Computed values

Compound	Symmetry	Functional	Remark	Result
Gd3Y13O24	P1	r2SCAN and HSE06	signs depend on the cell's orientation	e11 coefficient 0.01 C m⁻²; e12 coefficient 0.01 C m⁻²; e13 coefficient 0.00 C m⁻²; e14 coefficient 0.00 C m⁻²; e15 coefficient -0.01 C m⁻²; e16 coefficient 0.00 C m⁻²
cadmium tin phosphide chalcopyrite	-	r2SCAN+rVV10 and r2SCAN	signs depend on the cell's orientation	e14 coefficient 0.13 C m⁻²; e36 coefficient 0.05 C m⁻²
Mg2HgZnSe4	I-42m	r2SCAN+rVV10 and r2SCAN	signs depend on the cell's orientation	e14 coefficient -0.21 C m⁻²; e36 coefficient -0.25 C m⁻²
Cs2V5O13	I4mm	r2SCAN+U and HSE06	signs depend on the cell's orientation	e15 coefficient -0.08 C m⁻²; e31 coefficient -0.24 C m⁻²; e33 coefficient -0.07 C m⁻²
MgV2O2F6	P1	r2SCAN+U and HSE06	signs depend on the cell's orientation	e21 coefficient 0.15 C m⁻²; e22 coefficient 0.12 C m⁻²; e23 coefficient 0.00 C m⁻²; e24 coefficient 0.00 C m⁻²; e25 coefficient -0.20 C m⁻²; e26 coefficient -0.62 C m⁻²
CoMn2SiO4	Cm	r2SCAN+U and HSE06	signs depend on the cell's orientation	e11 coefficient 0.17 C m⁻²; e12 coefficient -0.28 C m⁻²; e13 coefficient 0.25 C m⁻²; e15 coefficient 0.39 C m⁻²; e24 coefficient 0.10 C m⁻²; e26 coefficient 0.01 C m⁻²
C5A3 (pentacalcium trialuminate)	-	r2SCAN	signs depend on the cell's orientation	e15 coefficient -0.17 C m⁻²; e24 coefficient -0.04 C m⁻²; e31 coefficient 0.06 C m⁻²; e32 coefficient -0.11 C m⁻²; e33 coefficient -0.04 C m⁻²
GeTeSe	P1	r2SCAN+rVV10 and r2SCAN	signs depend on the cell's orientation	e31 coefficient 0.03 C m⁻²; e32 coefficient 0.02 C m⁻²; e33 coefficient 0.49 C m⁻²; e34 coefficient 0.22 C m⁻²; e35 coefficient -0.07 C m⁻²; e36 coefficient -0.06 C m⁻²
Na2S4O6·2H2O	C2	r2SCAN	signs depend on the cell's orientation	e14 coefficient 0.06 C m⁻²; e16 coefficient 0.19 C m⁻²; e21 coefficient 0.09 C m⁻²; e22 coefficient 0.21 C m⁻²; e23 coefficient 0.22 C m⁻²; e25 coefficient -0.07 C m⁻²
YAl7N8	Cm	r2SCAN	signs depend on the cell's orientation	e31 coefficient -0.05 C m⁻²; e32 coefficient 0.27 C m⁻²; e33 coefficient -0.12 C m⁻²; e35 coefficient -0.38 C m⁻²
KVP2S7	C2	r2SCAN and HSE06	signs depend on the cell's orientation	e14 coefficient -0.04 C m⁻²; e16 coefficient 0.43 C m⁻²; e21 coefficient -0.07 C m⁻²; e22 coefficient 0.13 C m⁻²; e23 coefficient -0.09 C m⁻²; e25 coefficient -0.01 C m⁻²
Cu3NbTe3S	R3m	r2SCAN+rVV10 and r2SCAN	signs depend on the cell's orientation	e15 coefficient 0.09 C m⁻²; e22 coefficient 0.04 C m⁻²; e31 coefficient 0.02 C m⁻²; e33 coefficient -0.19 C m⁻²
γ-triphosphorus pentanitride	-	r2SCAN	signs depend on the cell's orientation	e15 coefficient 0.10 C m⁻²; e24 coefficient 0.61 C m⁻²; e31 coefficient 0.59 C m⁻²; e32 coefficient 0.49 C m⁻²; e33 coefficient 0.39 C m⁻²
Ca2MgBi2	Cmc2_1	r2SCAN+rVV10 and r2SCAN	signs depend on the cell's orientation	e15 coefficient -0.02 C m⁻²; e24 coefficient -0.15 C m⁻²; e31 coefficient 0.18 C m⁻²; e32 coefficient -0.61 C m⁻²; e33 coefficient 0.97 C m⁻²
Ga2TeSe2	Cc	r2SCAN+rVV10 and r2SCAN	signs depend on the cell's orientation	e11 coefficient 0.20 C m⁻²; e12 coefficient 0.11 C m⁻²; e13 coefficient -0.07 C m⁻²; e15 coefficient 0.08 C m⁻²; e24 coefficient 0.11 C m⁻²; e26 coefficient 0.03 C m⁻²
ordered Ga0.25Al0.75N	Cm	r2SCAN	signs depend on the cell's orientation	e11 coefficient 0.62 C m⁻²; e12 coefficient -0.47 C m⁻²; e13 coefficient 0.00 C m⁻²; e15 coefficient 0.74 C m⁻²; e24 coefficient -0.17 C m⁻²; e26 coefficient -0.27 C m⁻²
ZnAl2SeS3	P1	r2SCAN	signs depend on the cell's orientation	e31 coefficient 0.00 C m⁻²; e32 coefficient -0.02 C m⁻²; e33 coefficient 0.00 C m⁻²; e34 coefficient 0.01 C m⁻²; e35 coefficient 0.02 C m⁻²; e36 coefficient -0.14 C m⁻²
ordered Mg0.4Cd0.6Te0.2S0.8	I-4m2	r2SCAN+rVV10 and r2SCAN	signs depend on the cell's orientation	e15 coefficient -0.21 C m⁻²; e31 coefficient -0.34 C m⁻²
ordered Mg0.75Zn0.25O	Cm	r2SCAN	signs depend on the cell's orientation	e31 coefficient -0.87 C m⁻²; e32 coefficient 0.34 C m⁻²; e33 coefficient 0.36 C m⁻²; e35 coefficient -0.30 C m⁻²
Ag2GeS3	Cc	r2SCAN	signs depend on the cell's orientation	e11 coefficient -0.33 C m⁻²; e12 coefficient 0.22 C m⁻²; e13 coefficient 0.12 C m⁻²; e15 coefficient -0.13 C m⁻²; e24 coefficient -0.24 C m⁻²; e26 coefficient 0.33 C m⁻²
beta-KBiP2Se6	-	r2SCAN+rVV10 and r2SCAN	signs depend on the cell's orientation	e34 coefficient -0.11 C m⁻²; e36 coefficient -0.14 C m⁻²
Ag2HgSiSeS3	Cm	r2SCAN	signs depend on the cell's orientation	e11 coefficient -0.19 C m⁻²; e12 coefficient 0.52 C m⁻²; e13 coefficient 0.28 C m⁻²; e15 coefficient 0.38 C m⁻²; e24 coefficient -0.46 C m⁻²; e26 coefficient 0.08 C m⁻²
BiTiNbO6	P1	r2SCAN	signs depend on the cell's orientation	e11 coefficient 0.00 C m⁻²; e12 coefficient -0.35 C m⁻²; e13 coefficient -0.02 C m⁻²; e14 coefficient 0.09 C m⁻²; e15 coefficient -0.29 C m⁻²; e16 coefficient 0.33 C m⁻²
CdZnTe2	I-42d	r2SCAN+rVV10 and r2SCAN	signs depend on the cell's orientation	e14 coefficient 0.04 C m⁻²; e36 coefficient 0.03 C m⁻²